Computed values

ordered Ta1.6Nb0.4C (space group P-1), neutral Ta-site vacancy (site 2 of 4), 30-atom cell / rev-vdW-DF2 / density of states within about 0.4 eV of the Fermi level: 0.449 states/eV per atom
Sr2CdO3 (space group Immm), (001) surface, 10.4 Å film / DFT-r2SCAN / ionization energy: 2.8 eV
Cu4Zn3Al2 (space group P-3m1) / DFT-HSE06 / density of states within about 0.2 eV of the Fermi level: 0.138 states/eV per atom
Al3Zr12Hf (space group P4/mmm), neutral Zr-site vacancy (site 2 of 5), 32-atom cell / r²SCAN+SOC / density of states within about 0.4 eV of the Fermi level: 1.003 states/eV per atom
NiMoTiHf(110) surface (space group P4mm), 4.5 Å film / DFT-HSE06 (remark: doubtful: it includes the strain energy of another functional's geometry) / surface energy: 2.1 J/m2
AuCs3Ge4(001) surface (space group Pmmn), 12.2 Å film / vdW-DF3-opt1 (remark: doubtful: it includes the strain energy of another functional's geometry) / surface energy: 0.5 J/m2
V5Si3(101) surface (space group I4/mcm), 8.4 Å film / HSEsol (remark: doubtful: it includes the strain energy of another functional's geometry) / surface energy: 2.6 J/m2
MoZr3Hf2N6 (space group P31m), neutral Hf-site vacancy, 36-atom cell / DFT-HSE06 / density of states within about 0.4 eV of the Fermi level: 0.285 states/eV per atom
Ga2AuRhSr (space group P4/nmm), neutral Rh on the Au site, 30-atom cell / r²SCAN+SOC / density of states within about 0.4 eV of the Fermi level: 0.389 states/eV per atom
La5Ge2Te (space group Fmmm), neutral Ge on the Te site, 32-atom cell / TM / density of states within about 0.4 eV of the Fermi level: 1.116 states/eV per atom
Sr2ZnPAs (space group P21/m), (100) surface, 14.1 Å film / DFT-r2SCAN / ionization energy: 3.1 eV
Sn4IrRuCa2 (space group Pm) / WC / calculated band gap: 0.0 eV
In2GaAsSb2 (space group I-4m2), (100) surface, 4.4 Å film / DFT-PBEsol / electron affinity: 4.0 eV
Rb2GeCl4Br2 (space group I4/mmm), neutral Ge-site vacancy, 36-atom cell / PBEsol+SOC / net spin moment of the cell: 3.934 μB / largest spin moment on one atom: 0.633 μB / largest orbital moment on one atom, in size: 0.050 μB
ZnAgHf(110) surface (space group I4mm), 10.8 Å film / DFT (LDA) / work function: 4.4 eV
AlAgTeSe (space group I212121) / DFT-HSE06 / mean distance from Se to its 4 nearest neighbours: 2.573 Å
Ni3Co5Si4 (space group Pm), Ge dopant on a Si site (site 4 of 4), 1 in 8 / DFT-PBEsol / density of states within about 0.4 eV of the Fermi level: 0.846 states/eV per atom
Zr3Ni2Ge4(010) surface (space group C2/m), 8.0 Å film / DFT-HSE06 / work function: 4.3 eV
In4BaSb2 (space group C2/m) / DFT-PBEsol / calculated band gap: 0.0 eV
InZr2N, thin (11-20)-oriented layer, about 10 Å thick (on the ordered crystal's own axes), with Bi for the outermost In / DFT-PBEsol / density of states within about 0.2 eV of the Fermi level: 0.503 states/eV per atom
TiTa3O6 (space group R-3), neutral H interstitial, 40-atom cell / DFT (LDA) (remark: doubtful: the moment doesn't fit the electron count, so bands are partly filled on this k-mesh) / net spin moment of the cell: 0.572 μB / largest spin moment on one atom: 0.115 μB
orthorhombic CsO4I(001) surface (space group Pnma), 21.6 Å film / HSE03+SOC / ionization energy: 8.4 eV
InZnCu14 (space group P4/mmm), neutral Cu-site vacancy (site 5 of 5), 32-atom cell / HISS / density of states within about 0.4 eV of the Fermi level: 0.217 states/eV per atom
Ti4InSnC2 (space group P-6m2) / DFT-PBEsol / density of states within about 0.2 eV of the Fermi level: 0.375 states/eV per atom / shear modulus (Hill average): 104.9 GPa / Young's modulus (Hill average): 253.0 GPa / elastic constant C11: 296.4 GPa / elastic constant C12: 79.76 GPa / elastic constant C13: 67.89 GPa